Simulation summary

| formula | system | method | remark | lower limit of log10 of the uptake rate on Mo(110) over that on TiO2 (150 °C) | lower limit of log10 of the uptake rate on Mo(110) over that on TiO2 (250 °C) | lower limit of log10 of the uptake rate on Mo(110) over that on TiO2 (350 °C) | upper limit of log10 of the uptake rate on Mo(110) over that on TiO2 (150 °C) | upper limit of log10 of the uptake rate on Mo(110) over that on TiO2 (250 °C) | upper limit of log10 of the uptake rate on Mo(110) over that on TiO2 (350 °C) |
|---|---|---|---|---|---|---|---|---|---|
| clean molybdenum (110) versus OH-terminated amorphous TiO2 (4.1 OH/nm²) | initial uptake of tricarbonyl(cycloheptatriene)molybdenum with no inhibitor, precursor partial pressure 10 Pa | transition-state theory on optB88-vdW//r2SCAN+rVV10 (no better than guessing on published processes) | r2SCAN+rVV10 missed its lab check on sticking probabilities; first steps on ideal surfaces, not a film's selectivity; one patch of a glass that a learned potential made; the limits are for a further step that takes 1 s or no time; this approach missed its lab check on selectivity; uptake on Mo(110) may be too high | 1.4 | 2.4 | 3.1 | 7.8 | 10.0 | 10.2 |